Calculated properties

* 4H-SiC [P63mc], N-O pair (N_{C}–O_{i}), 4H polytype, charge 0, spin 1/2, on the quasi-cubic site of C, about Cs symmetry, nucleus: C with 4 Si at 1.85 to 1.88 Å, 1.85 Å from the atom with the most spin, mean of 2 alike: HSE06 (remark: this charge is never the stable one) isotropic ¹³C hyperfine coupling a 30.0 MHz, axial ¹³C hyperfine coupling b (A∥ = a + 2b) 2.60 MHz, net spin on the atom (in its Voronoi cell) 0.040 electrons, net s spin on the atom (in its PAW sphere) 0.004 electrons, net p spin on the atom (in its PAW sphere) 0.009 electrons